When CH3NCH2 adsorbed on Mo(110) is calculated with rev-vdW-DF2 (remark: this method missed its lab check on binding energies), the adsorption free energy in the harmonic approximation at 200 °C and 10 Pa is -1.35 eV, the adsorption free energy in the harmonic approximation at 300 °C and 10 Pa is -1.08 eV and the adsorption free energy in the harmonic approximation at 400 °C and 10 Pa is -0.81 eV.